Calculated properties

formula & method & remark & result \\
\hline
the reaction Al(C2H5)Cl* → AlCl* + C2H5* on Al-terminated Al3Ta(110) & optB88-vdW//rev-vdW-DF2 & the same calculation in rev-vdW-DF2 missed its lab check; no saddle, and the path may rise further; the top lies below the separated reactants or products & barrier along the proposed path, relative to the adsorbed reactant 0.57 eV \\
rearrangement of Ti(NH)Br$_{4}$* into Ti(HBr)NBr$_{3}$* on the N/Ti termination of TiN(100) & r2SCAN+rVV10//rev-vdW-DF2 & the same calculation in rev-vdW-DF2 missed its lab check; no saddle was found on the path & barrier along the proposed path, relative to the adsorbed reactant 1.50 eV \\
SiH$_{2}$N(CH$_{3}$)$_{2}$(ads) → N(CH$_{3}$)$_{2}$(ads) + SiH$_{2}$(ads) on ScSi(010) (Sc/Si termination, cell axes c < a < b) & r2SCAN+rVV10//rev-vdW-DF2 & the same calculation in rev-vdW-DF2 missed its lab check; the program warned about an electronic state; no saddle, as the path falls straight to the products & barrier along the proposed path, relative to the adsorbed reactant 0.24 eV \\
SiHF$_{3}$* → SiF$_{3}$* + H* on Mo(110) & rev-vdW-DF2 & this method missed its lab check; it probably has a faster way to split; no saddle, as the path falls straight to the products & barrier along the proposed path, relative to the adsorbed reactant 0.00 eV; apparent barrier along the proposed path, referenced to the gas-phase reactant -0.22 eV \\